{"compound": "MgB16N16", "space_group": "P-6m2", "method": "HISS", "HISS-predicted energy gap [eV]": 3.21}